First-principles data

With r²SCAN+rVV10, we obtain for a (2 1 0)-oriented AsErTe surface (space group Pnma) a surface energy σ of 0.96 J/m2. With r²SCAN+rVV10, we obtain for the (01-1) surface of InSiS3 (space group P1) a surface energy σ of 0.56 J/m2. With r²SCAN, we obtain for a (3 3 1)-oriented magnesium ferrite surface (space group Fd-3m) (remark: may be polar) a surface energy σ of 1.44 J/m2. Calculations on a (10-11)-oriented GeN2Ti3 surface (space group P63/mmc) with r²SCAN yield a surface energy σ of 1.74 J/m2. With r²SCAN, we obtain for a (1 1 2)-oriented tetragonal silicon disulfide surface a surface energy σ of 0.66 J/m2. Calculations on a (2-1-13)-oriented GeSb3Te6 surface (space group R3) with r²SCAN+rVV10 (remark: perhaps lowered by a distortion) yield a surface energy σ of 0.26 J/m2. Calculations on a (0 2 1)-oriented SnTe4Zr surface (space group Cmc21) with r²SCAN yield a surface energy σ of 0.15 J/m2. Calculations on a (1 0 0)-oriented Au8Mn surface (space group I4/mmm) with r²SCAN+rVV10 yield a surface energy σ of 1.40 J/m2. With r²SCAN, we obtain for a (0001)-oriented Ga3Mn5 surface (space group P63/mcm) a surface energy σ of 1.35 J/m2. Calculations on a (0001)-oriented strontium gallate surface (space group P63) with r²SCAN yield a surface energy σ of 1.05 J/m2. Calculations on a (0 0 1)-oriented BCoMo surface (space group Pnma) (non-spin-polarized) with r²SCAN yield a surface energy σ of 3.69 J/m2. With r²SCAN, we obtain for the (101) surface of AgCd2AlSe4 (space group I-42m) a surface energy σ of 0.40 J/m2. Calculations on the (10-1) surface of Fe3Al8 (space group C2/c) with r²SCAN+rVV10 yield a surface energy σ of 1.76 J/m2. With r²SCAN+rVV10, we obtain for a (1 0 1)-oriented S5Sn4 surface (space group I4/m) (remark: perhaps lowered by a distortion) a surface energy σ of 0.28 J/m2. Calculations on the (100) surface of NaAu4In2 (space group I4/mcm) with r²SCAN yield a surface energy σ of 0.57 J/m2. Calculations on a (0001)-oriented INaNiO6 surface (space group P312) (non-spin-polarized) with r²SCAN (remark: may be polar) yield a surface energy σ of 0.88 J/m2. With r²SCAN, we obtain for a (1 0 2)-oriented Ba6CuPt surface (space group Amm2) (remark: perhaps lowered by a distortion) a surface energy σ of 0.31 J/m2. With r²SCAN, we obtain for a (0 3 1)-oriented Cu2GeSe4Sr surface (space group Ama2) (remark: may be polar) a surface energy σ of 0.47 J/m2. With r²SCAN, we obtain for a (3 3 1)-oriented AlIrLiTi surface (space group F-43m) a surface energy σ of 1.85 J/m2. With r²SCAN+rVV10, we obtain for a (1 1 0)-oriented zinc orthovanadate surface (space group Cmce) a surface energy σ of 0.99 J/m2. Calculations on a (1 1 -1)-oriented HfNTi4 surface (space group C2/c) with GGA-PBEsol yield a surface energy σ of 2.30 J/m2. Calculations on a (0 0 1)-oriented N5ScTi4 surface (space group I4/m) with r²SCAN yield a surface energy σ of 1.44 J/m2. With r²SCAN+rVV10, we obtain for the (10-10) surface of Pt2In3 (space group P-3m1) a surface energy σ of 1.28 J/m2. With r²SCAN, we obtain for the (11-23) surface of Zr3TaFe8 (space group R3m) a surface energy σ of 2.59 J/m2. Calculations on a (1 0 3)-oriented Ba3Cl4F4Pb surface (space group P4mm) with r²SCAN+rVV10 (remark: perhaps lowered by a distortion) yield a surface energy σ of 0.54 J/m2. Calculations on a (10-10)-oriented Hf3MoZn2 surface (space group P-3m1) with r²SCAN yield a surface energy σ of 2.02 J/m2. With r²SCAN, we obtain for a (1 3 1)-oriented Fe13Mn3 surface (space group Amm2) a surface energy σ of 2.35 J/m2. Calculations on a (1 1 2)-oriented Cr3La2O12SbSr2 surface (space group C2/m) with r²SCAN yield a surface energy σ of 1.48 J/m2. With r²SCAN, we obtain for the (203) surface of TiNb4Mo3 (space group P4/mmm) a surface energy σ of 2.69 J/m2. With GGA-PBEsol, we obtain for the (11-22) surface of AlB2-type MgB2 (space group P6/mmm) a surface energy σ of 2.08 J/m2. With r²SCAN, we obtain for a (0 1 0)-oriented C2LaNaO6 surface (space group Pmc21) a surface energy σ of 0.77 J/m2. Calculations on a (2 1 0)-oriented CIn2Th3 surface (space group P4132) with r²SCAN yield a surface energy σ of 1.07 J/m2.